Simulation summary

Cu4SiP in R-3m / r2SCAN / room-temperature resistivity: 7.1 micro-ohm cm
zirconium molybdenum carbide ZrMoC in No. 157 / PBEsol (remark: doubtful) / room-temperature resistivity: 99.9 micro-ohm cm
intermetallic Ta3Mo5 in No. 123 / PBEsol / room-temperature resistivity: 4.7 micro-ohm cm
zirconium niobium molybdenum nitride ZrNbMoN3 in No. 164 / PBEsol / room-temperature resistivity: 57.4 micro-ohm cm